First-principles data

We ran r2SCAN0 on tetragonal La2TaVO8 (space group I-4m2) (remark: doubtful: it includes the strain energy of another functional's geometry) and found that its excess enthalpy over a mechanical mixture of I41/amd LaVO4 and I41/amd LaTaO4 is 2.315 meV/atom.